Computed values

Crystal  Space group  Case  Theory  Result
ordered W0.5Mo0.5Si  P-6m2, hexagonal  neutral Si_W defect, 36-site supercell  GGA-PBE  electronic density of states near the Fermi level (within about 0.4 eV) 0.418 states/eV per atom
ordered NaTa0.5Nb0.5O3  C2, monoclinic  neutral Vac_Na defect (site 2 of 2), 30-site supercell  r2SCAN meta-GGA  total spin moment per cell 1 μB; max. atomic spin moment m_s 0.159 μB